DFT results

## (101̄) Mg₆BaSi₂ surface [C2/m]
r2SCAN results
work function: 3.22 eV

## chromium tantalate [I4₁md]
HSE06 results
remark: the magnetic order is undecided
net magnetization: 0.00 μB/atom

## Ni3Cu2Al [P-3m1]
PBEsol results
modulus of rigidity (G): 79 GPa
elastic modulus (E): 208 GPa

## Ga₃ScN₄ [Cm], Gaᵢ
a hydrogen-like model (on r2SCAN's band mass) results
remark: a hydrogen-like estimate
donor ionisation energy (EC − ED): 0.03 eV